First-principles data

When Sn5O6 in P21/c (at 300 K) is calculated with r²SCAN+rVV10, the a-axis lattice thermal conductivity is 1.5 W m⁻¹ K⁻¹, the b-axis lattice thermal conductivity is 4.8 W m⁻¹ K⁻¹ and the lattice part of the thermal conductivity along c is 6.3 W m⁻¹ K⁻¹.
We ran r²SCAN+rVV10 on SnGeSe2 in No. 26 (at 300 K) and found that its a-axis lattice thermal conductivity is 3.4 W m⁻¹ K⁻¹, its b-axis lattice thermal conductivity is 1.5 W m⁻¹ K⁻¹ and its lattice part of the thermal conductivity along c is 1.0 W m⁻¹ K⁻¹.
When CaMn(SeO4)2 in I-4m2 (at 300 K) is calculated with r²SCAN+U, the a-axis lattice thermal conductivity is 1.5 W m⁻¹ K⁻¹, the b-axis lattice thermal conductivity is 1.5 W m⁻¹ K⁻¹ and the lattice part of the thermal conductivity along c is 1.9 W m⁻¹ K⁻¹.
We ran r2SCAN on Zn2Ge2As3P in No. 5 (at 300 K) and found that its lattice contribution to the thermal conductivity is 19 W m⁻¹ K⁻¹, its phonon thermal conductivity of the isotopically pure crystal is 20 W m⁻¹ K⁻¹, its κL at 100 nm grain size is 7.5 W m⁻¹ K⁻¹, its phonon thermal diffusivity is 11 mm²/s, its heat capacity at constant volume (Cv) is 1.74 MJ/(m³ K) and its heat-capacity-weighted anharmonic phonon linewidth as a percentage of frequency is 0.76.
We ran r2SCAN on HoLiO2 in No. 14 (at 600 K) and found that its a-axis lattice thermal conductivity is 3.5 W m⁻¹ K⁻¹, its b-axis lattice thermal conductivity is 3.3 W m⁻¹ K⁻¹ and its lattice part of the thermal conductivity along c is 3.0 W m⁻¹ K⁻¹.
We ran r2SCAN on BiGaCo2Nb2 in No. 122 (at 300 K) and found that its a-axis lattice thermal conductivity is 14 W m⁻¹ K⁻¹, its b-axis lattice thermal conductivity is 14 W m⁻¹ K⁻¹ and its lattice part of the thermal conductivity along c is 9.8 W m⁻¹ K⁻¹.
We ran r²SCAN+rVV10 on VSe4 in No. 15 (at 300 K) and found that its lattice contribution to the thermal conductivity is 3.2 W m⁻¹ K⁻¹, its phonon thermal conductivity of the isotopically pure crystal is 3.2 W m⁻¹ K⁻¹, its κL at 100 nm grain size is 2.2 W m⁻¹ K⁻¹, its phonon thermal diffusivity is 2.0 mm²/s, its heat capacity at constant volume (Cv) is 1.58 MJ/(m³ K) and its heat-capacity-weighted anharmonic phonon linewidth as a percentage of frequency is 2.1.
When ZnMgO2 in No. 26 (at 300 K) is calculated with r2SCAN, the a-axis lattice thermal conductivity is 38 W m⁻¹ K⁻¹, the b-axis lattice thermal conductivity is 28 W m⁻¹ K⁻¹ and the lattice part of the thermal conductivity along c is 32 W m⁻¹ K⁻¹.
We ran r²SCAN+rVV10 on Al2Sr5As6 in No. 55 (at 300 K) and found that its lattice contribution to the thermal conductivity is 2.7 W m⁻¹ K⁻¹, its phonon thermal conductivity of the isotopically pure crystal is 2.7 W m⁻¹ K⁻¹, its κL at 100 nm grain size is 1.9 W m⁻¹ K⁻¹, its phonon thermal diffusivity is 1.8 mm²/s, its heat capacity at constant volume (Cv) is 1.46 MJ/(m³ K) and its heat-capacity-weighted anharmonic phonon linewidth as a percentage of frequency is 1.6.
When RhFeSr2O6 in No. 148 (at 300 K) is calculated with r²SCAN+U, the lattice contribution to the thermal conductivity is 2.7 W m⁻¹ K⁻¹, the phonon thermal conductivity of the isotopically pure crystal is 2.7 W m⁻¹ K⁻¹, the κL at 100 nm grain size is 2.5 W m⁻¹ K⁻¹, the phonon thermal diffusivity is 0.94 mm²/s, the heat capacity at constant volume (Cv) is 2.82 MJ/(m³ K) and the heat-capacity-weighted anharmonic phonon linewidth as a percentage of frequency is 4.0.
We ran r2SCAN on ScSrAsH2 in No. 63 (at 300 K) and found that its a-axis lattice thermal conductivity is 14 W m⁻¹ K⁻¹, its b-axis lattice thermal conductivity is 7.6 W m⁻¹ K⁻¹ and its lattice part of the thermal conductivity along c is 11 W m⁻¹ K⁻¹.
When NaInW2O8 in P2/c (at 600 K) is calculated with r2SCAN, the a-axis lattice thermal conductivity is 1.2 W m⁻¹ K⁻¹, the b-axis lattice thermal conductivity is 1.6 W m⁻¹ K⁻¹ and the lattice part of the thermal conductivity along c is 3.0 W m⁻¹ K⁻¹.
We ran r²SCAN+rVV10 on ZrCl3 in C2/m (at 300 K) and found that its lattice contribution to the thermal conductivity is 2.2 W m⁻¹ K⁻¹, its phonon thermal conductivity of the isotopically pure crystal is 2.3 W m⁻¹ K⁻¹, its κL at 100 nm grain size is 1.7 W m⁻¹ K⁻¹, its phonon thermal diffusivity is 1.5 mm²/s, its heat capacity at constant volume (Cv) is 1.51 MJ/(m³ K) and its heat-capacity-weighted anharmonic phonon linewidth as a percentage of frequency is 2.1.
When BiPdHo in No. 216 (at 600 K) is calculated with r2SCAN, the lattice contribution to the thermal conductivity is 3.4 W m⁻¹ K⁻¹, the phonon thermal conductivity of the isotopically pure crystal is 3.4 W m⁻¹ K⁻¹, the κL at 100 nm grain size is 2.4 W m⁻¹ K⁻¹, the phonon thermal diffusivity is 2.0 mm²/s, the heat capacity at constant volume (Cv) is 1.68 MJ/(m³ K) and the heat-capacity-weighted anharmonic phonon linewidth as a percentage of frequency is 1.9.
We ran r2SCAN on ScAgTe2O8 in No. 65 (at 300 K) and found that its a-axis lattice thermal conductivity is 7.0 W m⁻¹ K⁻¹, its b-axis lattice thermal conductivity is 3.6 W m⁻¹ K⁻¹ and its lattice part of the thermal conductivity along c is 8.0 W m⁻¹ K⁻¹.
We ran r2SCAN on In2BeS4 in No. 121 (at 300 K) and found that its lattice contribution to the thermal conductivity is 11 W m⁻¹ K⁻¹, its phonon thermal conductivity of the isotopically pure crystal is 11 W m⁻¹ K⁻¹, its κL at 100 nm grain size is 4.2 W m⁻¹ K⁻¹, its phonon thermal diffusivity is 7.1 mm²/s, its heat capacity at constant volume (Cv) is 1.57 MJ/(m³ K) and its heat-capacity-weighted anharmonic phonon linewidth as a percentage of frequency is 1.2.
We ran r2SCAN on PbAl2O4 (lead aluminate) in No. 40 (at 300 K) and found that its lattice contribution to the thermal conductivity is 2.3 W m⁻¹ K⁻¹, its phonon thermal conductivity of the isotopically pure crystal is 2.3 W m⁻¹ K⁻¹, its κL at 100 nm grain size is 2.1 W m⁻¹ K⁻¹, its phonon thermal diffusivity is 1.1 mm²/s, its heat capacity at constant volume (Cv) is 2.06 MJ/(m³ K) and its heat-capacity-weighted anharmonic phonon linewidth as a percentage of frequency is 2.8.
When Nb4MnO12 in No. 1 (at 300 K) is calculated with r²SCAN+U, the lattice contribution to the thermal conductivity is 4.7 W m⁻¹ K⁻¹, the phonon thermal conductivity of the isotopically pure crystal is 4.7 W m⁻¹ K⁻¹, the κL at 100 nm grain size is 3.2 W m⁻¹ K⁻¹, the phonon thermal diffusivity is 1.9 mm²/s, the heat capacity at constant volume (Cv) is 2.46 MJ/(m³ K) and the heat-capacity-weighted anharmonic phonon linewidth as a percentage of frequency is 2.4.
We ran r²SCAN+rVV10 on AlIn7As8 in No. 216 (at 600 K) and found that its lattice contribution to the thermal conductivity is 6.8 W m⁻¹ K⁻¹, its phonon thermal conductivity of the isotopically pure crystal is 6.8 W m⁻¹ K⁻¹, its κL at 100 nm grain size is 3.2 W m⁻¹ K⁻¹, its phonon thermal diffusivity is 4.6 mm²/s, its heat capacity at constant volume (Cv) is 1.49 MJ/(m³ K) and its heat-capacity-weighted anharmonic phonon linewidth as a percentage of frequency is 2.0.
We ran r2SCAN on PrBa2SbO6 in No. 148 (at 300 K) and found that its lattice contribution to the thermal conductivity is 1.3 W m⁻¹ K⁻¹, its phonon thermal conductivity of the isotopically pure crystal is 1.3 W m⁻¹ K⁻¹, its κL at 100 nm grain size is 1.3 W m⁻¹ K⁻¹, its phonon thermal diffusivity is 0.60 mm²/s, its heat capacity at constant volume (Cv) is 2.15 MJ/(m³ K) and its heat-capacity-weighted anharmonic phonon linewidth as a percentage of frequency is 4.8.
We ran r2SCAN on delafossite YCuO2 in R-3m (at 600 K) and found that its a-axis lattice thermal conductivity is 7.6 W m⁻¹ K⁻¹, its b-axis lattice thermal conductivity is 7.6 W m⁻¹ K⁻¹ and its lattice part of the thermal conductivity along c is 11 W m⁻¹ K⁻¹.
We ran r²SCAN+U on Mn3Ca2O8 in No. 12 (at 600 K) and found that its a-axis lattice thermal conductivity is 6.0 W m⁻¹ K⁻¹, its b-axis lattice thermal conductivity is 8.8 W m⁻¹ K⁻¹ and its lattice part of the thermal conductivity along c is 9.7 W m⁻¹ K⁻¹.
When SiTeS in No. 14 (at 600 K) is calculated with r²SCAN+rVV10, the lattice contribution to the thermal conductivity is 0.92 W m⁻¹ K⁻¹, the phonon thermal conductivity of the isotopically pure crystal is 0.92 W m⁻¹ K⁻¹, the κL at 100 nm grain size is 0.79 W m⁻¹ K⁻¹, the phonon thermal diffusivity is 0.67 mm²/s, the heat capacity at constant volume (Cv) is 1.37 MJ/(m³ K) and the heat-capacity-weighted anharmonic phonon linewidth as a percentage of frequency is 3.5.
We ran r2SCAN on arsenopyrite-type RuSbS (at 300 K) and found that its lattice contribution to the thermal conductivity is 21 W m⁻¹ K⁻¹, its phonon thermal conductivity of the isotopically pure crystal is 22 W m⁻¹ K⁻¹, its κL at 100 nm grain size is 9.1 W m⁻¹ K⁻¹, its phonon thermal diffusivity is 11 mm²/s, its heat capacity at constant volume (Cv) is 2.00 MJ/(m³ K) and its heat-capacity-weighted anharmonic phonon linewidth as a percentage of frequency is 0.36.
When SmMn(SeO3)2Cl in P-1 (at 300 K) is calculated with r²SCAN+U, the lattice contribution to the thermal conductivity is 1.5 W m⁻¹ K⁻¹, the phonon thermal conductivity of the isotopically pure crystal is 1.5 W m⁻¹ K⁻¹, the κL at 100 nm grain size is 1.2 W m⁻¹ K⁻¹, the phonon thermal diffusivity is 0.71 mm²/s, the heat capacity at constant volume (Cv) is 2.07 MJ/(m³ K) and the heat-capacity-weighted anharmonic phonon linewidth as a percentage of frequency is 4.1.
When pyrite-type palladium pernitride in No. 205 (at 300 K) is calculated with r2SCAN, the lattice contribution to the thermal conductivity is 15 W m⁻¹ K⁻¹, the phonon thermal conductivity of the isotopically pure crystal is 16 W m⁻¹ K⁻¹, the κL at 100 nm grain size is 10 W m⁻¹ K⁻¹, the phonon thermal diffusivity is 5.1 mm²/s, the heat capacity at constant volume (Cv) is 2.91 MJ/(m³ K) and the heat-capacity-weighted anharmonic phonon linewidth as a percentage of frequency is 1.6.
When Sr4GeN4 in No. 14 (at 600 K) is calculated with r2SCAN, the a-axis lattice thermal conductivity is 1.4 W m⁻¹ K⁻¹, the b-axis lattice thermal conductivity is 1.1 W m⁻¹ K⁻¹ and the lattice part of the thermal conductivity along c is 1.1 W m⁻¹ K⁻¹.
We ran r²SCAN+rVV10 on MgBi2Te4 in No. 166 (at 300 K) and found that its a-axis lattice thermal conductivity is 1.9 W m⁻¹ K⁻¹, its b-axis lattice thermal conductivity is 1.9 W m⁻¹ K⁻¹ and its lattice part of the thermal conductivity along c is 0.62 W m⁻¹ K⁻¹.
We ran r2SCAN on Sr3SbBO3 in No. 194 (at 300 K) and found that its a-axis lattice thermal conductivity is 3.0 W m⁻¹ K⁻¹, its b-axis lattice thermal conductivity is 3.0 W m⁻¹ K⁻¹ and its lattice part of the thermal conductivity along c is 2.9 W m⁻¹ K⁻¹.
We ran r2SCAN on InGeF7 in No. 4 (at 300 K) and found that its lattice contribution to the thermal conductivity is 2.1 W m⁻¹ K⁻¹, its phonon thermal conductivity of the isotopically pure crystal is 2.1 W m⁻¹ K⁻¹, its κL at 100 nm grain size is 1.8 W m⁻¹ K⁻¹, its phonon thermal diffusivity is 0.75 mm²/s, its heat capacity at constant volume (Cv) is 2.75 MJ/(m³ K) and its heat-capacity-weighted anharmonic phonon linewidth as a percentage of frequency is 3.3.
We ran r2SCAN on RhSr2F7 in No. 14 (at 300 K) and found that its lattice contribution to the thermal conductivity is 1.2 W m⁻¹ K⁻¹, its phonon thermal conductivity of the isotopically pure crystal is 1.2 W m⁻¹ K⁻¹, its κL at 100 nm grain size is 1.1 W m⁻¹ K⁻¹, its phonon thermal diffusivity is 0.48 mm²/s, its heat capacity at constant volume (Cv) is 2.56 MJ/(m³ K) and its heat-capacity-weighted anharmonic phonon linewidth as a percentage of frequency is 4.5.
When MgCdSe2 in P-4m2 (at 300 K) is calculated with r²SCAN+rVV10, the a-axis lattice thermal conductivity is 7.3 W m⁻¹ K⁻¹, the b-axis lattice thermal conductivity is 7.3 W m⁻¹ K⁻¹ and the lattice part of the thermal conductivity along c is 6.1 W m⁻¹ K⁻¹.